Computed values

[optB86b-vdW] AbA–BcB–CaC–BcB–AbA–BcB-stacked 6-layer WS₂ slab, sites lettered from the bottom, anions in capitals (remark: not checked against measurements): mean electrostatic potential at layer 2's atoms minus layer 1's (from the bottom) = -49.6 mV, mean electrostatic potential at layer 3's atoms minus layer 2's (from the bottom) = -56.7 mV, mean electrostatic potential at layer 4's atoms minus layer 3's (from the bottom) = 56.9 mV, mean electrostatic potential at layer 5's atoms minus layer 4's (from the bottom) = 57.1 mV, mean electrostatic potential at layer 6's atoms minus layer 5's (from the bottom) = -63.9 mV
[r2SCAN+rVV10] 6-layer WSe₂ with AbA BcB AbA BcB CaC BcB stacking, sites lettered from the bottom, anions in capitals (remark: not checked against measurements): mean electrostatic potential at layer 2's atoms minus layer 1's (from the bottom) = -38.9 mV, electron transfer upward from layer 1 to layer 2 = 1.37 ×10¹² cm⁻², mean electrostatic potential at layer 3's atoms minus layer 2's (from the bottom) = 47.3 mV, electron transfer upward from layer 2 to layer 3 = -1.50 ×10¹² cm⁻², mean electrostatic potential at layer 4's atoms minus layer 3's (from the bottom) = -48.4 mV, electron transfer upward from layer 3 to layer 4 = 1.49 ×10¹² cm⁻²
[r2SCAN+rVV10] a 5-layer stack of MoSe2 in AbA CaC AbA BcB CaC stacking, sites lettered from the bottom, anions in capitals (remark: not checked against measurements): mean electrostatic potential at layer 2's atoms minus layer 1's (from the bottom) = 54.2 mV, electron transfer upward from layer 1 to layer 2 = -1.59 ×10¹² cm⁻², mean electrostatic potential at layer 3's atoms minus layer 2's (from the bottom) = -48.0 mV, electron transfer upward from layer 2 to layer 3 = 1.54 ×10¹² cm⁻², mean electrostatic potential at layer 4's atoms minus layer 3's (from the bottom) = -50.0 mV, electron transfer upward from layer 3 to layer 4 = 1.52 ×10¹² cm⁻²
[LDA] 5-layer stack of H-MoTe2 in AbA BcB CaC BcB CaC stacking, sites lettered from the bottom, anions in capitals (remark: not checked against measurements): mean electrostatic potential at layer 2's atoms minus layer 1's (from the bottom) = -54.9 mV, mean electrostatic potential at layer 3's atoms minus layer 2's (from the bottom) = -63.6 mV, mean electrostatic potential at layer 4's atoms minus layer 3's (from the bottom) = 58.9 mV, mean electrostatic potential at layer 5's atoms minus layer 4's (from the bottom) = -75.5 mV